First-principles data

crystal, space group, functional, remark, result
orthorhombic PbSmCuSe3, "Cmcm, orthorhombic", r2SCAN+rVV10, 4f levels left out, computed band gap 1.49 eV
hexagonal Zr3Ir2PdZn3, "P-62m, hexagonal", DFT (r2SCAN), -, resistivity times mean free path along worst axis 19.2 ×10⁻¹⁶ Ω m²
cubic Hf3Ni3Bi4, "I-43d, cubic", DFT (r2SCAN), -, elastic constant (C11) 207 GPa; elastic constant (C12) 73.0 GPa; elastic constant (C44) 50.7 GPa
tetragonal PbZrO4, "I41/a, tetragonal", DFT (r2SCAN), -, r2SCAN gap without the coupling 2.05 eV
Y3Co2Ga, P4/mmm, DFT (r2SCAN), -, states at the Fermi level per eV per atom of its element (Y 4d) 0.41; states at the Fermi level per eV per atom of its element (Co 3d) 0.19; states at the Fermi level per eV per atom of its element (Ga 4s) 0.017; states at the Fermi level per eV per atom of its element (Ga 4p) 0.40
KTP-type potassium germanyl phosphate, -, DFT (r2SCAN), -, electron density of states mass 0.48 m_e; effective density of conduction states at 300 K 8.4e+18 per cm³; distance to the next conduction band 0.63 eV; hole mass 5.9 m_e; hole density of states mass 9.9 m_e; effective density of valence states at 300 K 7.8e+20 per cm³
orthorhombic Y3Ru2Zn9, "Immm, orthorhombic", DFT (r2SCAN), -, volume 17.3 Å³ per atom
monoclinic Hf2CuGe2, "C2/m, monoclinic", DFT (r2SCAN), -, elastic constant (C46) -6.2 GPa